First-principles data

ordered Hf₀.₅Zr₀.₅N (Cm) / SevenNet-l3i5 (machine-learned potential) / transverse elastic wave velocity in the polycrystal: 3.459 km/s / Debye temperature derived from elastic moduli: 502.3 K
Al₆PAs₃Sb₂ (P3m1) / GGA-PBE / transverse elastic wave velocity in the polycrystal: 3.099 km/s / Debye temperature derived from elastic moduli: 350.0 K
Al4PAs3 (Pmm2) / GGA-PBEsol / transverse elastic wave velocity in the polycrystal: 3.474 km/s / Debye temperature derived from elastic moduli: 409.2 K
BC8 C / Tersoff (force field) / transverse elastic wave velocity in the polycrystal: 9.872 km/s / Debye temperature derived from elastic moduli: 1833 K; vs measured: C (cubic, Fd-3m): transverse speed of sound 12.31 km/s (298 K, quasi-isotropic); C (diamond, Fd-3m): Debye temperature 1860 K
zinc-blende CuCl (F4̄3m), initial structure: R3m / GFN1-xTB (tight binding) / transverse elastic wave velocity in the polycrystal: 1.789 km/s / Debye temperature derived from elastic moduli: 219.0 K; vs measured: transverse speed of sound 1.456 km/s (zincblende, Hill average from single-crystal stiffnesses, ultrasonic pulse), Debye temperature 240 K (sphalerite, 300 K)
PtCoRuSi₆ (P3̄m1), P3̄m1 atomic arrangement with 33% mixed pairs / PET-OMat-S (machine-learned potential) / transverse elastic wave velocity in the polycrystal: 2.397 km/s / Debye temperature derived from elastic moduli: 328.8 K
wurtzite BP (P63mc) / GGA-PBE / transverse elastic wave velocity in the polycrystal: 7.428 km/s / Debye temperature derived from elastic moduli: 1066 K; vs measured: BP (F-43m): Debye temperature 985 K
Al3As2Sb (I-4m2) / GGA-PBEsol / transverse elastic wave velocity in the polycrystal: 2.989 km/s / Debye temperature derived from elastic moduli: 339.0 K